First-principles data

pristine (-111) facet of m-ZrO2, surface Zr atom (bonded to 6 O, and to Cl of the adsorbate; 1.1 Å below the adsorbate-free surface's top heavy atom; one of 2 alike) beside intact adsorbed SiHCl3, coverage = 0.75/nm2 by r²SCAN+rVV10 (remark: at best metastable, as a reacted form is lower) => length of the shortest zirconium–oxygen bond 2.06 Å, length of the longest zirconium–oxygen bond 2.28 Å, zirconium–chlorine bond distance to the adsorbate 2.71 Å